compound & symmetry & case & theory & remark & isotropic ²⁷Al hyperfine coupling a [MHz] & axial ²⁷Al hyperfine coupling b (A∥ = a + 2b) [MHz] \\
\hline
alpha-aluminum oxide & - & substitutional chromium on the aluminum site, charge +2, spin 1/2, about C1 symmetry, nucleus: Al with 6 O at 1.84 to 1.95 Å, 3.3 Å from the atom with the most spin & DD-PBE0 on HSE06 geometries & the isotropic part lacks core polarization & 7.78 & 1.21 \\
wurtzite AlN & P63mc & Ca on Al's site next to Ga on Al's site, charge +1, spin 1, about C1 symmetry, nucleus: Al with 4 N at 1.85 to 1.91 Å, 3.93 Å from the atom with the most spin & HSE06 & the isotropic part lacks core polarization & -14.0 & 0.41 \\